DFT results

La4PdGa12 (Im-3m, cubic)
functional: r²SCAN
colour CIELAB (L*): 87
colour CIELAB (a*): -3
colour CIELAB (b*): 4
colour CIELAB (C*): 5

ZrNb2Sb (Cmcm, orthorhombic)
functional: r²SCAN
colour CIELAB (L*): 77
colour CIELAB (a*): 2
colour CIELAB (b*): -1
colour CIELAB (C*): 2

NiPdSn (P21/m, monoclinic)
functional: r²SCAN
colour CIELAB (L*): 80
colour CIELAB (a*): 0.00
colour CIELAB (b*): 8
colour CIELAB (C*): 8

La4SnBiTe2 (P2/m, monoclinic)
functional: r²SCAN+rVV10
colour CIELAB (L*): 66
colour CIELAB (a*): -2
colour CIELAB (b*): 2
colour CIELAB (C*): 3

Y6Ni2Ru (Immm)
functional: r²SCAN
colour CIELAB (L*): 79
colour CIELAB (a*): 1
colour CIELAB (b*): 1
colour CIELAB (C*): 1

BaPd2Si (Pmmn)
functional: r²SCAN
colour CIELAB (L*): 78
colour CIELAB (a*): -3
colour CIELAB (b*): 16
colour CIELAB (C*): 16

MgRhSi2 (Cmcm, orthorhombic)
functional: r²SCAN
colour CIELAB (L*): 75
colour CIELAB (a*): -2
colour CIELAB (b*): -1
colour CIELAB (C*): 3

Nb3Mo2Rh (P4/mmm)
functional: r²SCAN
colour CIELAB (L*): 86
colour CIELAB (a*): 0.00
colour CIELAB (b*): 9
colour CIELAB (C*): 9

Y2Zn2Al (Cmmm, orthorhombic)
functional: r²SCAN
colour CIELAB (L*): 74
colour CIELAB (a*): 4
colour CIELAB (b*): -3
colour CIELAB (C*): 5

Zr4NbRh3 (P4/mmm)
functional: r²SCAN
colour CIELAB (L*): 80
colour CIELAB (a*): 2
colour CIELAB (b*): 11
colour CIELAB (C*): 11

Y6Ge2PS3 (C2/m, monoclinic)
functional: r²SCAN
colour CIELAB (L*): 64
colour CIELAB (a*): 2
colour CIELAB (b*): 2
colour CIELAB (C*): 3

HfZr3Bi2P2 (P3m1, trigonal)
functional: r²SCAN
colour CIELAB (L*): 74
colour CIELAB (a*): 0.00
colour CIELAB (b*): 2
colour CIELAB (C*): 2

Sc2MgCrC (P4/mmm)
functional: r²SCAN
colour CIELAB (L*): 75
colour CIELAB (a*): -1
colour CIELAB (b*): 1
colour CIELAB (C*): 2

La6SbAs5 (C2/m, monoclinic)
functional: r²SCAN+rVV10
colour CIELAB (L*): 64
colour CIELAB (a*): 3
colour CIELAB (b*): -2
colour CIELAB (C*): 4

YRhAs (P-62m, hexagonal)
functional: r²SCAN
colour CIELAB (L*): 71
colour CIELAB (a*): 0.00
colour CIELAB (b*): 2
colour CIELAB (C*): 2

La3Cu11 (Immm)
functional: r²SCAN
colour CIELAB (L*): 79
colour CIELAB (a*): 5
colour CIELAB (b*): 4
colour CIELAB (C*): 6